Calculations on a (001)-oriented slab of CaO2 (roughly 14 Å in thickness, outermost Ca sites occupied by Sr) with HLE16 yield an ionisation energy of 4.44 eV. With vdW-DF2, we obtain for AlIr4Ta3 [P4/mmm] a theoretical electronic band gap of 0.00 eV. With DFT-LDA, we obtain for Bi at the Sn position in SnZrS4 [Pmn21] (sublattice concentration 1/4) (remark: doubtful: it includes the strain energy of another functional's geometry) an energy of substitution of 0.89 eV. With r2SCAN meta-GGA, we obtain for P at the C position (site 2 of 4) in NbTa3Ti4C8 [C2/m] (doped with 6.25% phosphorus) a DOS within ~0.4 eV of E_F of 0.311 states/eV per atom. Calculations on HgZn4STe4 [F222] with PET-MAD-S 1.6 (machine-learned potential) yield a volume per atom of 27.8 Å³ per atom. Calculations on the Zr6C2N (101) surface [P42/mnm] (9.5 Å thick film) with BEEF-vdW yield a DOS within ~0.2 eV of E_F of 0.776 states/eV per atom. Calculations on a neutral interstitial He atom in PtPdGe [P4/nmm] (supercell size: 24 atoms) with DFT (PBEsol) yield a DOS within ~0.4 eV of E_F of 0.212 states/eV per atom. With r2SCAN meta-GGA, we obtain for the (010) surface of Fe6PdNi5 [Cmmm] (10.6 Å film) an E_vac − E_F of 4.54 eV. Calculations on the OsTaSb (110) surface [F-43m] (10.9 Å thick film) with r2SCAN meta-GGA yield an average distance from each atom to its closest neighbor of 2.606 Å, a height difference between the highest and lowest nuclei in the film of 9.231 Å and a smallest interatomic separation of 2.499 Å. With r²SCAN+rVV10, we obtain for the LiO3 (100) surface [Imm2] (6.8 Å thick film) a DOS within ~0.2 eV of E_F of 0.386 states/eV per atom. With optPBE-vdW, we obtain for a neutral H interstitial in Sr4CaS5 [I4/mmm] (30-atom cell) (remark: doubtful: differences from other cells or methods may come from unequal k-meshes, smearings or other settings) a largest single-site spin moment (m_max) of 0.208 μB. Calculations on CoFe5MnGe [Pm] with HISS yield a net magnetic moment μ of 2.50 Bohr magnetons per atom. With PET-MAD-S 1.6 (machine-learned potential), we obtain for Al4Hg4Mg2CaSr [C2/m] a ΔE_f of -0.28 eV/atom. Calculations on the In6CuSb2 (10-10) surface [P-62m] (13.6 Å thick film) with DFT-LDA (remark: doubtful: it includes the strain energy of another functional's geometry) yield a γ_surf of 0.49 J/m². Calculations on the (010) surface of InAl3P2As2 [Cm] (10.0 Å film) with HSE06 hybrid DFT yield an average distance from each atom to its closest neighbor of 2.391 Å, a height difference between the highest and lowest nuclei in the film of 8.523 Å and a smallest interatomic separation of 2.311 Å. Calculations on a neutral interstitial O atom in Fe2La [Fd-3m] (supercell size: 24 atoms) with DFT (PBEsol) (remark: doubtful) yield a total spin moment m_s of the cell of 24.36 μB. With r2SCAN meta-GGA, we obtain for Cu at the Pt position (site 1 of 2) in Al2Pt2CoCrTi2 [P-4m2] (sublattice concentration 1/8) (remark: doubtful) a DOS within ~0.4 eV of E_F of 0.462 states/eV per atom, a spin polarization around the Fermi energy of 61.74 %, a total spin moment m_s of the cell of 3.782 μB and a largest single-site spin moment (m_max) of 1.597 μB. Calculations on Au at the Ni position (12-fold site) in Cu6Ni6La [C2/m] (sublattice concentration 1/12) with AM05 (remark: doubtful: it includes the strain energy of another functional's geometry) yield an energy of substitution of -0.09 eV. With v2-sregTM, we obtain for a (0001) film of Au3Sb2 (about 8 Å thick, with Cu for the outermost Au) an E_vac − E_F of 3.98 eV. With r²SCAN+D3(BJ), we obtain for the neutral Ir vacancy in IrCuCl6 [C2/m] (supercell size: 32 atoms) a DOS within ~0.4 eV of E_F of 0.587 states/eV per atom, a spin polarization around the Fermi energy of -59.28 %, a total spin moment m_s of the cell of 6.991 μB and a largest single-site spin moment (m_max) of 0.667 μB. With r2SCAN meta-GGA, we obtain for Si at the As position (site 1 of 2) in NbTaAsP [Cc] (sublattice concentration 1/8) a lattice parameter a of 9.608 Å, a cell length b of 9.607 Å, a unit-cell parameter c of 6.232 Å, an avg. dopant–NN distance (6 neighbors) of 2.609 Å and a relative variation of the volume per atom of -0.311 %. Calculations on the (100) surface of Au2Zn2Al [Cmc21] (8.7 Å film) with HSE06 hybrid DFT (remark: doubtful) yield a DOS within ~0.2 eV of E_F of 0.206 states/eV per atom. Calculations on Zr at the U position in ReUB3 [P63/mmc] (sublattice concentration 1/12) with r²SCAN+D3(BJ)+SOC yield a DOS within ~0.4 eV of E_F of 0.595 states/eV per atom. Calculations on the ZnBe2Te3 (010) surface [Cc] (18.3 Å thick film) with DFT-LDA yield an ionisation energy of 5.40 eV. Calculations on neutral Nb on the Zr site in a sheet of NbZrHfS6 (supercell size: 36 atoms) with r2SCAN meta-GGA yield an E_vac − E_F of 5.63 eV. Calculations on the AuRbCsCl (11-20) surface [R3m] (7.2 Å thick film) with HSE06 hybrid DFT yield an average distance from each atom to its closest neighbor of 3.364 Å, a height difference between the highest and lowest nuclei in the film of 5.247 Å and a smallest interatomic separation of 3.220 Å. With r2SCAN meta-GGA, we obtain for Rb6Te5Se [P31m] a m_e* of 0.27 mₑ. With DFT (PBEsol), we obtain for Sb substituting for Te (site 3 of 4) in Hg3SeTe2 [P3m1] (1 in 16) (remark: doubtful: the moment doesn't fit the electron count, so bands are partly filled on this k-mesh) a total spin moment m_s of the cell of 0.713 μB and a largest single-site spin moment (m_max) of 0.095 μB. Calculations on the ReTl2Cl2Br4 (001) surface [C2/m] (11.8 Å thick film) with HLE16 (remark: not the ground state) yield a net magnetic moment μ of 0.33 Bohr magnetons per atom. With r2SCAN meta-GGA, we obtain for the neutral Fe vacancy (site 2 of 2) in Fe2LaSi [R3m] (supercell size: 32 atoms) (remark: doubtful) a total spin moment m_s of the cell of 28.95 μB. Calculations on Pd3Sc2Mg [P-3m1] with r2SCAN meta-GGA yield a DOS within ~0.4 eV of E_F of 0.551 states/eV per atom. With DFT (PBEsol), we obtain for Zn at the Pd position in Au6PdTi [C2/m] (sublattice concentration 1/4) an energy of substitution of -0.23 eV.